{"compound": "CdK2O6Se2", "space_group": "R-3m", "system": "F on the O site", "method": "DFT-HSE06", "transition level above valence band (+1/0) [eV]": 2.57, "transition level below conduction band (+1/0) [eV]": 2.90, "transition level above valence band (0/-1) [eV]": 3.40, "transition level below conduction band (0/-1) [eV]": 2.07}